Calculated properties

| Crystal | Symmetry | Method | Remark | E<sub>form</sub> [eV/atom] | experiment |
|---|---|---|---|---|---|
| Ca3Nb2O8 | R-3m | MACE-MPA-0 (machine-learned potential) | - | -2.97 | - |
| AuPd<sub>2</sub>Sn<sub>2</sub> | #164 | BEEF-vdW | - | -0.36 | - |
| C<sub>2</sub>Hf | #191 | RPA@r²SCAN | - | 0.80 | - |
| SeTe<sub>2</sub>Zn<sub>3</sub> | #156 | vdW-DF-cx | - | -0.39 | - |
| MgTi<sub>2</sub>W | #123 | PBEsol | - | 0.05 | - |
| Cd2Zr2Zn | I4/mmm | r²SCAN+rVV10 | doubtful: it includes the strain energy of another functional's geometry | -0.21 | - |
| Al<sub>3</sub>AuFeMn | #139 | SCAN+rVV10 | doubtful | -0.37 | - |
| Cl<sub>2</sub>HLa | #194 | rVV10 | - | -2.02 | - |
| Cr<sub>2</sub>Ta<sub>3</sub> | #139 | HSE06 | doubtful: the reference from which the result counts may be unsound | 0.33 | - |
| Ba2OsH6 | Fm-3m | RPA@r²SCAN | - | -0.57 | - |
| CdTe | #160 | r²SCAN | - | -0.56 | CdTe (zincblende, F-43m): formation enthalpy = -100.8 kJ/mol (300 K) |
| BaGa2As2O7 | R32 | LDA | doubtful: it includes the strain energy of another functional's geometry | -2.13 | - |
| AlPd2Ga | Cmcm | r²SCAN+SOC | - | -0.72 | - |
| Hg<sub>3</sub>PbSe<sub>2</sub>Te<sub>2</sub> | #8 | r²SCAN | - | -0.27 | - |
| Ag<sub>3</sub>Pd | #139 | RPA@r²SCAN | - | -0.07 | - |
| ordered AgInSe<sub>1.5</sub>S<sub>0.5</sub> | #6 | MS0 | - | -0.36 | - |
| Hf<sub>2</sub>O<sub>8</sub>PbZr | #82 | SevenNet-l3i5 (machine-learned potential) | - | -2.76 | - |
| ordered In<sub>0.6</sub>Al<sub>0.4</sub>P<sub>0.4</sub>Sb<sub>0.6</sub> | #160 | optB88-vdW | doubtful: it includes the strain energy of another functional's geometry | -0.16 | - |
| Cu<sub>4</sub>InMg | #216 | rMS-RPBEl | - | -0.14 | - |
| AgCuSrZn | #160 | PBEsol | - | -0.15 | - |
| AlN<sub>3</sub>SiSr | #4 | BLYP | doubtful: it includes the strain energy of another functional's geometry | -1.26 | - |
| CoSi2 | I4/mcm | LDA | - | -0.50 | CoSi2 (Fm-3m): formation enthalpy = -102.93 kJ/mol |
| CN<sub>2</sub>Nb<sub>2</sub>Zr | #44 | SOGGA | - | -1.26 | - |
| AsCuFSr | #129 | SevenNet-0 (machine-learned potential) | - | -1.74 | - |
| BaCd<sub>3</sub>Se<sub>4</sub> | #194 | r²SCAN | - | -1.03 | - |
| LiNbO<sub>6</sub>Te | #146 | r²SCAN | - | -2.07 | - |
| CInOSc | #166 | HSE06 | - | -1.17 | - |
| ordered LiNbSe<sub>1.5</sub>Te<sub>0.5</sub> | #156 | MACE-MPA-0 (machine-learned potential) | - | -0.95 | - |
| Y2CuAu | Fm-3m | r²SCAN | - | -0.59 | - |
| CoSiTi | #189 | MACE-MPA-0 (machine-learned potential) | - | -0.80 | - |
| ZnCuIr4Sn4 | C2/m | HSE06 | - | -0.25 | - |
| ordered Mg<sub>0.5</sub>Zn<sub>0.5</sub>I | #194 | r²SCAN | - | -0.69 | - |